Computed values

With DD-r2SCAN, we obtain for the hydrogen interstitial in A-La2O3 (total spin moment of 0 μB in the +1 charge state and 1 μB in the 0 charge state) (remark: one charge is never the lowest (negative U); such values missed their lab check) a vertical excitation energy from the defect level to the CBM, initial charge state 0 of 1.79 eV. With ωB97X-D3(BJ), we obtain for the encounter complex for gas-phase conversion of AlCl3 and Zn(C2H5)2 into Al(C2H5)Cl2 and Zn(C2H5)Cl by ligand exchange (singlet spin state) an interatomic distance R(Al-Cl) for the bond cleaved during the reaction of 2.11 angstrom, a Mayer bond order for the aluminum–chlorine bond that undergoes cleavage in the reaction of 1.12, an interatomic distance R(Zn-C) for the bond cleaved during the reaction of 1.99 angstrom, a Mayer bond order for the zinc–carbon bond that undergoes cleavage in the reaction of 0.89, an aluminum–carbon distance for the bond that the reaction forms of 3.04 angstrom and a Mayer bond order for the aluminum–carbon bond established in the course of the reaction of 0.04. Calculations on polar orthorhombic (Pca21) ZrO2 with Ga on 12.5% of the cation sites and F on 6.25% of the anion sites (fully relaxed, one Zr28Ga4O60F4 special quasirandom structure (SQS), single-domain, x_1 along the long axis and x_3 along P, with P referenced to fluorite) with DFT-HSE06 (remark: not checked against measurements) yield an elastic stiffness C11 of 233 GPa, an elastic stiffness C22 of 348 GPa, an elastic stiffness C33 of 360 GPa, an elastic stiffness C23 of 118 GPa, an elastic stiffness C13 of 57 GPa and an elastic stiffness C12 of 81 GPa. Calculations on the aqueous equilibrium [Sn(H2O)6]⁴⁺ + F⁻ ⇌ [SnF(H2O)5]³⁺ + H2O with ωB97M-V/C-PCM//B3LYP-D4 with no outer waters (remark: the same calculation in ωB97M-V/SMD missed its lab check) yield a base-10 logarithm of the binding constant K at 25 °C of 42.1. Calculations on the reaction Si-H + H2O → Si-OH + H2 of one molecule with one Si-H bond in amorphous hydrogenated silicon carbide (a-SiC:H) containing 42 at.% hydrogen (Si40C44H60 model) (one 1.48 Å bond sampled as typical, leaving H initially bonded to 1 Si, attacked Si lying 1.48 Å from its H neighbour and 1.92, 1.93 and 2.03 Å from its three C neighbours) with PBE0-D3(BJ) on r2SCAN+rVV10 geometries (remark: the same calculation in r2SCAN+rVV10 missed its lab check on reaction energies; the glass is a bond-switching model) yield an overall reaction energy from the separated molecule and glass to the reacted glass and gaseous by-product (negative if exothermic) of -0.53 eV. With RPBE on r2SCAN geometries, we obtain for interstitial Y in amorphous Ti42C17N41 (largest interstitial voids as initial sites, relaxed, arithmetic mean over sites) (remark: the same calculation in r2SCAN missed its lab check; a learned potential made the glass; other atoms move most in some hops; single hops understate the barrier to diffusion) a lowest single-hop migration barrier of 1.65 eV and a transition-state solution energy for the easiest hop, relative to bulk yttrium of -0.82 eV. With B2GP-PLYP-D3(BJ)//ωB97X-D3(BJ), we obtain for dissociative electron capture by gaseous BiF5 to give BiF4⁻ and atomic fluorine (remark: not checked against measurements) a thermochemical reaction threshold ΔE(0 K) of -2.80 eV. Calculations on the ligand transfer F* + SiCl2(CH3)2 → Cl* + SiFCl(CH3)2, which hands Cl to a top Hf atom (originally bonded to 6 F) on amorphous HfF4 (1.39 nm² cell) with rev-vdW-DF2//r2SCAN+rVV10 (remark: r2SCAN+rVV10 missed its lab check on barriers; one site of one small amorphous model) yield an activation energy from the adsorbed state of 0.65 eV, an energy of the transition state relative to the isolated reactants of 0.00 eV, an ETS − E_products(ads) of 0.74 eV and an overall barrier including desorption (largest rise from any state to a later one) of 0.65 eV. Calculations on an aluminum vacancy defect in α-Al2O3 (space group R-3c) (charge -2, spin 1/2, about C1 symmetry, nucleus: O with 3 Al at 1.87 to 1.99 Å, with the most spin) with DFT-HSE06 yield a smallest-magnitude principal value of the ¹⁷O hyperfine tensor of 70.6 MHz, a ¹⁷O HFC principal value Aii (second largest in magnitude) of 70.7 MHz, a ¹⁷O principal hyperfine coupling constant (largest in magnitude) of -301 MHz and a core contribution to the ¹⁷O Fermi contact term of 104 MHz. Calculations on the aqueous equilibrium [MoO(OH)4]⁻ + Cl⁻ + H⁺ ⇌ [MoOCl(OH)3(H2O)]⁻ with ωB97M-V/C-PCM//B3LYP-D4 with no outer waters and a literature proton hydration energy (remark: not checked against measurements, and ωB97M-V/SMD's mean absolute error on binding constants is 8.1 log units) yield a log Keq at 25 °C of 3.8. With CCSD(T)//PBE0-D3(BJ), we obtain for the gas-phase reaction Sr(OH)2 → Sr(OH) + OH (remark: not checked against measurements) a bond dissociation enthalpy at 298 K of 435.3 kJ/mol. With r2SCAN+rVV10, we obtain for a polar o-phase (Pca21) Hf0.5Zr0.5O2 (001) film with 6 layers of metal ions and vacuum on both sides ([001] polar axis, alternating Hf/Zr cation planes, OH⁻ adsorption on the positive face and H⁺ adsorption on the negative face, 2 of each per 53 Å² (1×2) cell) (remark: not checked against measurements) an interlayer relaxation between cation layers 1 and 2 relative to the bulk (numbered from the positive polar surface) of -4.5 %, an interlayer relaxation between cation layers 2 and 3 relative to the bulk (numbered from the positive polar surface) of -0.4 %, an interlayer relaxation between cation layers 3 and 4 relative to the bulk (numbered from the positive polar surface) of -0.6 %, an interlayer relaxation between cation layers 4 and 5 relative to the bulk (numbered from the positive polar surface) of 0.6 % and an interlayer relaxation between cation layers 5 and 6 relative to the bulk (numbered from the positive polar surface) of 1.2 %. With transition-state theory on HSE06-D3(BJ)//r2SCAN+rVV10, we obtain for the reaction NH2* + H* → NH3(g) (recombinative desorption) at two neighbouring top atoms (In-NH2 and Ga-H) on otherwise H-terminated GaN(0001) (0.75 ML H coverage, 1.05 nm² surface cell) (remark: r2SCAN+rVV10 missed its lab check on barriers; the products lie above the transition state; the surface rearranged as it relaxed) a log₁₀ of the first-order rate constant for barrier crossing at 700 °C, in s⁻¹ of 3.4, a log₁₀ of the first-order rate constant for barrier crossing at 900 °C, in s⁻¹ of 5.2 and a log₁₀ of the first-order rate constant for barrier crossing at 1100 °C, in s⁻¹ of 6.5. With LAK on r2SCAN geometries, we obtain for an O atom (bonded to 1 In and 2 Ga; 3.94 Å from the defect) at interstitial H (charge +1; as a hydroxyl; nearest metals In at 2.7 Å, In at 2.8 Å, In at 2.8 Å, In at 3.0 Å and In at 3.0 Å) in non-crystalline In-Ga oxide of metal composition In:Ga = 3:1 (remark: such values missed their lab check; a learned potential made the glass; includes a lasting rearrangement of the glass) a C_Q(¹⁷O) of 5.64 MHz. Calculations on a Ga atom (bonded to 4 O; 2.81 Å from the defect) at an O vacancy holding one H (charge +1; as H on metal; the missing O was bonded to 1 In and 2 Ga; nearest metals Ga at 1.8 Å, In at 2.1 Å, Ga at 2.8 Å, Ga at 3.2 Å and Ga at 3.2 Å) in amorphous InGaZnO_x (In/Ga/Zn molar ratio 1/3/2) with DFT-r2SCAN (remark: such values missed their lab check; a learned potential made the glass) yield a C_Q (e²qQ/h) of ⁷¹Ga of -10.1 MHz and an asymmetry ηQ of the quadrupole coupling tensor of 0.56. With ωB97M-V//ωB97X-D3(BJ), we obtain for the gas-phase dissociative electron attachment e⁻ + CrBr2 → CrBr + Br⁻ (remark: not checked against measurements) a thermochemical reaction threshold ΔE(0 K) of -0.14 eV. Calculations on gaseous FeI2(CO) (name: carbonyldiiodoiron) with r2SCAN-D4//ωB97X-D3(BJ) (remark: not checked against measurements; probably a little low, as the bonds to iodine come out too short) yield an EA_vert of 2.25 eV and a VDE (anion) of 3.16 eV. With rev-vdW-DF2, we obtain for the surface reaction SiCl3OCH(CH3)2_ads → SiCl2OCH(CH3)2_ads + Cl_ads on C54-type TiSi2(131) terminated by both Si and Ti atoms (axis convention a < b < c) (remark: not checked against measurements) a ΔEr (each adsorbed species calculated separately) of -2.39 eV. With rev-vdW-DF2, we obtain for an adlayer of atomic P on Ni-terminated δ-Ni2Si(100) (axes b < a < c) (1.05 nm² cell) (remark: not checked against measurements; the surface itself rearranges) an E_f per adsorbate at 11.5 nm⁻² (average, referenced to PH3(g) and H2(g)) of -0.77 eV. Calculations on gaseous InMe2(O2CH) (name: (formato)dimethylindium) with ωB97X-D3(BJ) yield a net atomic charge of indium in the Hirshfeld scheme of 0.65 e, a Hirshfeld fragment charge per coordinated methyl group of -0.15 e and a Hirshfeld charge on the formato ligand of -0.35 e. With B2GP-PLYP-D3(BJ)//ωB97X-D3(BJ), we obtain for the gas-phase reaction e + C2F5CN → CF3⁺ + CF2CN + 2e (parent molecule: pentafluoropropionitrile) (remark: this method's mean absolute error is over its lab check's limit) a thermochemical reaction threshold ΔE(0 K) of 12.70 eV. Calculations on the gas-phase DEA reaction AgCl(C2H4) + e⁻ → Ag(C2H4) + Cl⁻ with ωB97M-V//ωB97X-D3(BJ) (remark: not checked against measurements) yield a thermochemical reaction threshold ΔE(0 K) of 0.71 eV. Calculations on the reaction MoO2(acac)2* + H* → MoO2(acac)* + Hacac* on Mo(110) (Hacac: acetylacetone (enol), acac: acetylacetonate) with optB88-vdW//rev-vdW-DF2 (remark: the same calculation in rev-vdW-DF2 missed its lab check; the saddle is only one stage's, and another may be higher; DFT didn't follow the whole path) yield an activation barrier with respect to the separately adsorbed reactants of 1.80 eV. Calculations on rutile NbO2 (space group P42/mnm) (r2SCAN structure) with LAK + Boltzmann transport with a constant mean free path (remark: the same calculation in r2SCAN missed its lab check; the lattice has imaginary phonons at 295 K in one or more functionals; so anisotropic that a polycrystal's value can lie far from the mean) yield a 1/(e·abs(mean RH)) at 295 K of 2.92 ×10²² cm⁻³ and a Hall mobility μH at 295 K per nanometer of mean free path of 1.80 cm²/(V s).